DFT results

Calculations on trigonal MgHg3S4 in P3m1 with HSE06 yield a mass density of 6.225 g/cm3, a nearest-neighbor distance averaged over all atoms of 2.523 Å, a lattice parameter a of 4.152 Å, a unit-cell parameter c of 13.48 Å and an average Hg-site bond length (4 nearest neighbors) of 2.556 Å.
With vdW-DF3-opt1, we obtain for orthorhombic Mg2PdO4 in Cmmm (remark: doubtful) an effective mass of electrons of 0.72 m0.
With SCAN, we obtain for TiNbN2 in Pmma a volume of 10.2 A^3/atom.
With r2SCAN, we obtain for orthorhombic GaAl5P3As3 in Pmm2 a longitudinal sound speed in the polycrystalline material of 6.670 km s⁻¹, a polycrystalline shear wave velocity of 3.836 km s⁻¹ and a Debye temperature derived from elastic moduli of 455.3 K.
Calculations on tetragonal CsNaOsO4 in I-4 ((100) in-plane biaxial strain of -1%) with GLLB-SC yield a calculated bandgap energy of 2.35 eV.
With r2SCAN, we obtain for triclinic Cu2ScInS3Te in P1 (remark: doubtful: the cell and its end members may not have kept one structure) an excess enthalpy over a mechanical mixture of C2 Cu2In2S3Te and C2 Cu2Sc2S3Te of 33.58 meV atom⁻¹.
With PBEsol, we obtain for tetragonal B2CSe in I-42d an elastic tensor component C13 of 109.2 GPa, an elastic tensor component C33 of 407.7 GPa, an elastic tensor component C44 of 213.9 GPa, a polycrystalline Poisson's ratio ν (Hill average) of 0.148, a longitudinal sound speed in the polycrystalline material of 9.613 km s⁻¹ and a polycrystalline shear wave velocity of 6.179 km s⁻¹.
With vdW-DF, we obtain for rhombohedral MgPb2Sn2Se5 in R3m a volume of 29.4 A^3/atom.
With PET-MAD-S 1.6+D3(BJ) (machine-learned potential), we obtain for monoclinic Hg3ZnTe4 in Pm (-2.4% strain applied along the [100] axis) (remark: without LO-TO splitting) a highest-frequency Γ mode without LO–TO splitting of 183 1/cm.
With r2SCAN, we obtain for monoclinic Sn2ZnO3 in C2/m a formation energy of -1.12 eV per atom.
With PBEsol, we obtain for tetragonal MgC2 in P42/mnm (under biaxial strain of +1% in the (001) plane, other dimensions fixed) a strain energy of 1.882 meV atom⁻¹ and an average in-plane stress (tensile positive) of 2.428 GPa.
Calculations on trigonal Y3PdAg2 in P-3m1 with OFR2 yield a density of states within about 0.2 eV of the Fermi energy of 0.653 states/eV per atom.
With HSE06+D3, we obtain for rhombohedral Au2SnBr6 in R-3 (at a pressure of 4 GPa) a volume of 25.2 A^3/atom.
With r2SCAN-L, we obtain for rhombohedral Sc2SbAsO6 in R3m ((10-10) in-plane biaxial strain of +1.6%) a strain energy of 2.665 meV atom⁻¹ and an average in-plane stress (tensile positive) of 2.049 GPa.
Calculations on triclinic Sn3As2SeS5 in P1 with SOGGA yield a volume of 24.4 A^3/atom.
Calculations on hexagonal RbCuS in P63/mmc with LDA yield an elastic tensor component C13 of 21.47 GPa, an elastic tensor component C33 of 73.83 GPa, an elastic tensor component C44 of 22.61 GPa, a polycrystalline Poisson's ratio ν (Hill average) of 0.260, a longitudinal sound speed in the polycrystalline material of 4.516 km s⁻¹ and a polycrystalline shear wave velocity of 2.573 km s⁻¹.
Calculations on BaCu2Al in R-3m with HSEsol yield a density of states within about 0.2 eV of the Fermi energy of 0.436 states/eV per atom and a mean Fermi speed of 6.688 10⁵ m/s.
With PBEsol, we obtain for monoclinic Cs2Ac2SeS3 in Pm (remark: doubtful) an effective mass of electrons of 0.54 m0.
Calculations on hexagonal Ba2Ga3Si in P-6m2 with PET-OMAD-S (machine-learned potential) yield a volume of 26.8 A^3/atom.
With PBEsol, we obtain for rhombohedral InBP2 in R3m (-1.2% strain applied along the [1-100] axis) a density of states within about 0.2 eV of the Fermi energy of 0.119 states/eV per atom, a strain energy of 0.753 meV atom⁻¹ and a uniaxial stress (tension positive) of -1.094 GPa.
With EAM (force field), we obtain for orthorhombic TiTaMo3 in Fmm2 a volume of 16.4 A^3/atom.
With CAM-B3LYP, we obtain for rhombohedral Cd3Hg2S5 in R3m a volume of 25.8 A^3/atom.
With PET-MAD-S 1.6 (machine-learned potential), we obtain for trigonal Pb5SnS5Se in P3m1 ((0001) in-plane biaxial strain of +2.4%) a strain energy of 6.613 meV atom⁻¹ and an average in-plane stress (tensile positive) of 1.656 GPa.
With PBEsol, we obtain for tetragonal Ba2CuAgC in P4/mmm a basal-plane ρλ of 30.78 10⁻¹⁶ Ω m², a c-axis resistivity–mean free path product of 17.49 10⁻¹⁶ Ω m², a polycrystalline Poisson's ratio ν (Hill average) of 0.290, a longitudinal sound speed in the polycrystalline material of 3.671 km s⁻¹, a polycrystalline shear wave velocity of 1.997 km s⁻¹ and a Debye temperature derived from elastic moduli of 227.4 K.